DFT results

With HSE06 hybrid DFT, we obtain for an H interstitial defect near the SiO₂–GaN(11̄00) interface (3.5 Å into the amorphous SiO2 from interface 2, bonded to 1 O at charge +1, bonded to 1 Si at charge -1) (remark: one site in one model; its depth differs with its charge; this method missed its lab check; includes rebonding) a mass-weighted displacement ΔQ between the charge states (+1/-1) of 8.8 amu^½ Å.

With PBEsol on r2SCAN geometries, we obtain for Os in solid solution in hexagonal Hf [P6₃/mmc] (remark: the same calculation in r2SCAN missed its lab check on differences between solutes) an equilibrium activation energy of diffusion by vacancies, from its most stable site of 3.19 eV.

Calculations on a Si atom (bonded to 4 N at 1.72 Å; 2.3 Å from the defect's centre; 1.0 Å into the amorphous Si3N4 from the interface) at interstitial H (charge 0; spin moment 1 μB; 0.3 Å into the Si from the interface) in a stack of Si₃N₄-covered Si(001) with HSE06 ΔSCF (remark: atoms' shifts narrowly missed their lab check; one small model of the interface; the mean of any spin-split line; the H stays a proton, with its electrons on the stack's own atoms; the frozen core made Si's shifts 12% too large in test molecules; includes this model's interface dipole) yield a core-level Si 2p binding-energy shift (relative to the mean line inside the Si without the defect) of 1.99 eV.

With ωB97X-D3(BJ), we obtain for an intermediate of the gas-phase ligand exchange RuHF4 + BH3 → RuH2F3 + BH2F (quartet, with both the old and the new bonds) an entropy at 298 K and 1 bar relative to the separated reactants of -146.6 J/(mol K), a Ru-B distance (additional bond between the two reactants) of 2.51 Å, a Ru-B Mayer bond order (additional bond between the two reactants) of 0.21, a total Hirshfeld charge on the first reactant's atoms of 0.10 e and a net spin population on the first reactant's atoms of 2.80.

Calculations on an O atom (bonded to 4 In; to 3 In without the defect; 2.33 Å from the defect) at an O vacancy with one H 3.7 Å away (charge -1; as H on metal; the missing O was bonded to 3 In; the metals nearest to the vacant site are In at 1.9 Å, In at 2.0 Å, In at 2.4 Å, In at 2.7 Å and Zn at 4.0 Å) in amorphous In-Zn oxide (In:Zn = 5:1) with HSE06 on r2SCAN geometries (remark: such values missed their lab check; a learned potential made the glass; the structure isn't a minimum in HSE06; it may ionize in a larger cell; metals trap two of the electrons, and in HSE06 such forms are almost never as stable as charge +1; the sign means little, as η is near 1) yield a quadrupole coupling C_Q of ¹⁷O of 2.69 MHz.

Calculations on a surface O atom (bonded to Ru, and to Si of the adsorbate; 0.8 Å above the adsorbate-free surface's top heavy atom) beside reacted SiH2(NHtBu)2 (split into C8H20N2Si (on O and Ru) and 2 × H (on Ru)) on Ru(0001), with a quarter layer of O in hcp hollows (2×2) (coverage 0.57 per nm²) with r2SCAN on r2SCAN+rVV10 geometries (remark: other products may be lower) yield a Bader charge of O (ground state) of -1.32 e and a Bader charge of O (with the core hole, counting its charge) of -0.85 e.

Calculations on Ni substituting for Al at the Σ9 (221)[11̄0] symmetric tilt grain boundary in CsCl-type RuAl (substituting on the most open Al site, one solute atom per 0.80 nm²) with r2SCAN meta-GGA (remark: not checked against measurements) yield a segregation energy from a substitutional site in bulk RuAl (negative if bound) of 0.15 eV.

With B3LYP-D4/C-PCM with 12 explicit outer waters, we obtain for [Ir(C₃H₄N₂)(H₂O)₅]³⁺(aq) (octahedral, singlet, ligand bound by 1 ring N, protonated at ring N; ligand, in any protonation state: imidazole) (remark: a structure keeps a stray imaginary mode) a mean bond length from Ir to the ligand's ring N of 2.014 Å, a mean bond length from Ir to water of 2.078 Å, a number of hydrogen bonds donated to the outer waters of 10 and a number of hydrogen bonds accepted from the outer waters of 2.

With HSE06 hybrid DFT, we obtain for a H atom occupying a Te lattice site (H_{Te}) in cubic ordered Mg₀.₇₅Cd₀.₂₅Te [P4̄3m] (an ordered alloy, with the pure elements as reservoirs) (remark: not checked against measurements) a formation energy with Fermi level in mid gap of 2.71 eV, a most stable charge with Fermi level in mid gap of 1 e, a formation energy with Fermi level at valence band top (charge +1) of 1.34 eV and a formation energy with Fermi level at valence band top (charge -1) of 5.21 eV.

With r2SCAN meta-GGA, we obtain for vacancy-mediated migration of Nb in tetragonal MoSi₂ [I4/mmm] (on Mo's site, paired with a vacancy of Mo) (remark: a structure wasn't relaxed in its final electronic state) a Bader charge of Nb (in the lowest state) of 0.77 e, a magnetic moment of Nb (in the lowest state) of 0 μB, a relaxation volume (in the lowest state) of 0.4 Å³, a shortest Nb-Si distance (in the lowest state) of 2.61 Å and a shortest Nb-Mo distance (in the lowest state) of 3.21 Å.

Calculations on an In atom (neighbours O at 2.11, 2.14, 2.15, 2.27 and 2.35 Å; H at 1.93 Å; nearest metal In at 3.19 Å; 1.93 Å from the defect) at an O vacancy holding one H (charge +1; as H on metal; the missing O was bonded to 4 In; nearest metals In at 2.1 Å, In at 2.2 Å, In at 2.3 Å, In at 2.8 Å and In at 3.8 Å) in amorphous In-Ga-Zn oxide (In:Ga:Zn = 4:1:1) with HSE06 on r2SCAN geometries (remark: such values missed their lab check, which had only other elements; a learned potential made the glass) yield a quadrupole coupling C_Q of ¹¹⁵In of 251 MHz and a field-gradient asymmetry η of 0.44.

With r2SCAN meta-GGA, we obtain for the H interstitial (Hᵢ) in cubic CaF₂ (net spin 0 μB at charge +1 and 1 μB at charge 0) (remark: one charge is never the lowest (negative U); such values missed their lab check) a relaxation energy (charge +1, from the geometry of charge 0) of 5.41 eV.

Calculations on tetragonal Hf₀.₅Zr₀.₅O₂:Si,Ce (P42/nmc, 3.12% Si and 3.12% Ce relative to all cations) (stress-free, one quasi-random Hf15Zr15SiCeO64 cell) with r2SCAN+rVV10 (remark: the tetragonal cell is distorted, and is tetragonal only on average) yield an effective coordination number of Si of 4.0, a mean bond length of Si of 1.666 Å, an effective coordination number of Hf of 6.5, a mean bond length of Hf of 2.128 Å, an effective coordination number of Zr of 6.5 and a mean bond length of Zr of 2.143 Å.

Calculations on a C atom (bonded to 2 F, and to 3 Mo of the surface) of intact adsorbed CF2 on clean Mo(110) (coverage 0.89 per nm²) with r2SCAN+rVV10 (remark: at best metastable, as a reacted form is lower) yield a bond length C-F of 1.41 Å, a shortest bond length C-Mo (to the surface) of 2.06 Å, a longest bond length C-Mo (to the surface) of 2.41 Å and a height above the adsorbate-free surface's top heavy atom of 1.6 Å.

Calculations on a complex of a Be atom occupying a Si lattice site and a Be atom occupying a Si lattice site (Be_{Si}–Be_{Si}) in 4H-SiC (in its lowest form at each charge) with HSEsol (remark: the pair may not be bound; not checked against measurements) yield a transition level above valence band (-1/-2) of 0.84 eV, a pressure coefficient of the transition level's height above the valence band (-1/-2) of -2 meV/GPa and a pressure coefficient of the transition level's depth below the conduction band (-1/-2) of 4 meV/GPa.

Calculations on an ordered monolayer of the thiol C6HF5S (R-SH → RS* + ½ H2, R = pentafluorophenyl) on bare Cu(100) (3.94 molecules per nm², 2 per cell) with BEEF-vdW on rev-vdW-DF2 geometries (remark: not checked against measurements) yield a work function of the uncoated surface of 4.77 eV.

With r2SCAN meta-GGA, we obtain for GaAs (F-43m) at 6.25% Hf occupancy of the Ga site (1.4×10²¹ Hf atoms per cm³) (periodic array of neutral dopants, at the undoped r2SCAN lattice, no spin-orbit coupling) (remark: not checked against measurements) a mean energy of the lowest majority-spin Hf d level in the conduction band (above the valence band edge) of 1.54 eV, a bottom of the lowest majority-spin Hf d level in the conduction band (above the valence band edge) of 1.26 eV, a top of the lowest majority-spin Hf d level in the conduction band (above the valence band edge) of 1.74 eV, a filling of the lowest majority-spin Hf d level in the conduction band of 48 % and a share on Hf of the lowest majority-spin Hf d level in the conduction band of 60 %.

Calculations on interstitial H at the 1/2⟨111⟩ edge dislocation in Ta [Im-3m] (Burgers vector 1/2⟨111⟩, line along ⟨112⟩, glide plane (110), one defect per 8.0 Å of line) with DFT (PBEsol) yield a distance from H to its nearest atom (in the bulk) of 1.90 Å and a Löwdin charge of H (in the bulk) of -0.10 e.

With r2SCAN on HSE06 geometries, we obtain for a Ca atom occupying a Ga lattice site (Ca_{Ga}) in alpha-GaN (charge +1, spin 1, about Cs symmetry, nucleus: Ca with 4 N at 2.19 to 2.26 Å, part of the defect, 2.26 Å from the atom with the most spin) (remark: the isotropic part lacks core polarization) an isotropic ⁴³Ca hyperfine coupling a of -1.01 MHz and an axial ⁴³Ca hyperfine coupling b (A∥ = a + 2b) of 2.52 MHz.

Calculations on the ligand transfer F* + Al(CH3)3 → CH3* + AlF(CH3)2, which hands CH3 to a top Al atom (originally bonded to 3 O and 3 F; already with 1 CH3 in place of as many F) on fluorinated α-Al2O3(0001), with 15.3 F per nm² (1.37 nm² cell) with ωB97M-V//r2SCAN+rVV10 (remark: not checked against measurements; a surface atom is also pulled from its site; other bonds change too) yield a reaction energy (from the separated reactants to the adsorbed products, before desorption) of 0.24 eV.

Calculations on a complex of a vacancy on the O sublattice and a Zr atom occupying an Y lattice site (V_{O}–Zr_{Y}) in cubic Y₂O₃ [Ia3̄] (charge 0, spin 1/2, on the Y site with 6 O at a mean 2.28 Å, about C1 symmetry, nucleus: O with 4 Y at 2.23 to 2.30 Å, 4.28 Å from the atom with the most spin) with DD-PBE0 on HSE06 geometries yield an isotropic ¹⁷O hyperfine coupling a of -8.18 MHz, an axial ¹⁷O hyperfine coupling b (A∥ = a + 2b) of -2.64 MHz, a quadrupole coupling eQVzz/h of ¹⁷O of -0.82 MHz and a net spin on the atom (in its Voronoi cell) of 0.044 electrons.

With PBE0-D3(BJ)/SMD//B3LYP-D4 with no outer waters and a literature proton hydration energy, we obtain for the deprotonation of [Ce(NO₃)(H₂O)₇]²⁺ in water to give [Ce(NO₃)(OH)(H₂O)₆]⁺ and H⁺ (ligand, in any protonation state: nitrate) (remark: the same calculation in ωB97M-V/SMD missed its lab check; the method's mean absolute error on like measurements is 4.1 log units) a pKa at 25 °C of 8.4.

With harmonic transition-state theory on r2SCAN+rVV10//rev-vdW-DF2, we obtain for the dissociation of adsorbed SiH₂Cl₂ into adsorbed SiHCl₂ and H on the Si-terminated C54-TiSi₂(111) surface precovered with 4.4 CH₃CH(CH₃)O/nm² (1.36 nm² cell) (remark: the same calculation in rev-vdW-DF2 missed its lab check on clean surfaces' barriers; the layer has a lower arrangement that the search missed; the surface itself rearranges; counts from the reactant's rearranged layer; the top may be too high, as its layer is in a higher form than the reactant's; the search may have missed a lower arrangement of the layer; getting through the layer probably has a higher barrier) a log10 of the reaction probability per collision from the gas (300 °C, if the layer doesn't block it) of -12.2.

With HSE06 ΔSCF on r2SCAN+rVV10 geometries, we obtain for a C atom (bonded to 2 H, C and Zn, and to Zr of the surface) of intact adsorbed ZnEt2 on bare monoclinic-phase ZrO₂ (1̄11) substrate (coverage 0.75 per nm²) (remark: not checked against measurements) a core-level C 1s binding-energy shift (relative to C bonded to 2 H, C and Zn in gaseous ZnEt2) of -0.91 eV.

With r2SCAN+rVV10, we obtain for CO₂ adsorbed on the hydroxylated bixbyite In₂O₃ (111) surface (3.4 bridging OH nm⁻²) (coverage 0.56 per nm², intact) (remark: a bond of the surface opens) a deformation energy of the surface of 1.79 eV, a deformation energy of the adsorbate of 2.31 eV, an interaction energy of the deformed adsorbate and surface of -5.11 eV, a nonlocal dispersion term of the adsorption energy of -0.23 eV, a zero-point energy change on adsorption of 0.07 eV and a highest harmonic wavenumber of the adsorbate of 1680 cm-1.

With HSE06 on r2SCAN geometries, we obtain for an O atom (bonded to 2 In and 2 Ga at 1.91 to 2.24 Å) in a-In-Ga-O (cation ratio In:Ga = 3:1) (defect-free, quenched sample 5) (remark: such values missed their lab check; a learned potential made the glass) a quadrupole coupling C_Q of ¹⁷O of -3.19 MHz.

With ωB97M-V/SMD//B3LYP-D4 with 12 explicit outer waters, we obtain for the neutral complex [Pt(CH₃N₅)(OH)₄(H₂O)] in water (octahedral, singlet, ligand bound by 1 ring N, protonated at ring N; ligand, in any protonation state: 5-aminotetrazolate) a total intrinsic atomic orbital charge on the outer waters of -0.11 e.

Calculations on monoclinic (P21/c) ZrO2 with La on 6.25% of the cation sites and compensating vacancies on 1.56% of the O sites (clamped to the polar phase's (111) plane at -3% biaxial strain, in its own lowest orientation, one quasi-random Zr30La2O63 cell) with r2SCAN+rVV10 (remark: not checked against measurements) yield an energy relative to the polar Pca21 film of 25.5 meV per formula unit.

With PBEsol ΔSCF on r2SCAN+rVV10 geometries, we obtain for a surface Co atom (bonded to 9 Co, and to 2 C of the adsorbate; 0.1 Å above the adsorbate-free surface's top heavy atom) beside intact adsorbed C2H4 on clean Co(0001) (coverage 1.19 per nm²) (remark: about the mean of a spin-split line) a core-level Co 2p3/2 binding-energy shift (relative to the substrate's own line) of 0.01 eV.

Calculations on orthorhombic Pca2_1 HfO₂:Ca (3.12% of cation sites) with compensating vacancies on 1.56% and additional uncompensated vacancies on 3.12% of the O sites (stress-free, one quasi-random Hf31CaO61 cell, uniform polarization reversal with oxygen crossing the cation planes, through Pbcm) with r2SCAN+rVV10 (remark: this method missed its lab check; real films switch at far lower fields) yield an intrinsic coercive field from the path's steepest slope (forward) of 17.3 MV/cm and an intrinsic coercive field from the path's steepest slope (backward) of 16.8 MV/cm.

With optB88-vdW//rev-vdW-DF2, we obtain for Si₂Cl₆ adsorbate on the Si-terminated (011) surface of IrSi (axis setting b < a < c) precovered with 19.1 Ir atoms per nm² (1.57 nm² cell) (remark: the same calculation in rev-vdW-DF2 missed its lab check on clean surfaces; the surface itself rearranges) an adsorption energy (negative if bound) of -0.90 eV.

With PBEsol on HSE06 geometries, we obtain for S on O's site in HfZrO4 [Pc] (polar orthorhombic phase, Hf and Zr in alternate (001) planes, charge +1, spin 1/2, on the O site with 2 Hf and 1 Zr at a mean 2.11 Å, about C1 symmetry, nucleus: O with 2 Zr at 2.14 to 2.28 Å and 2 Hf at 2.15 to 2.30 Å, 2.75 Å from the atom with the most spin) (remark: this charge is never the stable one) an isotropic ¹⁷O hyperfine coupling a of -12.0 MHz, an axial ¹⁷O hyperfine coupling b (A∥ = a + 2b) of -9.63 MHz, a quadrupole coupling eQVzz/h of ¹⁷O of 1.06 MHz and a net spin on the atom (in its Voronoi cell) of 0.063 electrons.